First-principles data

Rh6Sn6SbS5 in P1, far pair; CHGNet 0.3.0+D3(BJ) (machine-learned potential); binding energy Eb of the defect pair (negative for attraction) -0.030 eV
Hg13Bi2Se9Te6 in P1, no. 1, far pair; HSE (remark: doubtful: it includes the strain energy of another functional's geometry); binding energy Eb of the defect pair (negative for attraction) 0.196 eV
Ag4Zn2Sn2S2Te5I in P1, far pair; r2SCAN+D3(BJ) (remark: doubtful); binding energy Eb of the defect pair (negative for attraction) -0.193 eV
Sc8S4AsSe7 in C2, far pair; DFT-LDA (remark: doubtful: it includes the strain energy of another functional's geometry); binding energy Eb of the defect pair (negative for attraction) -0.097 eV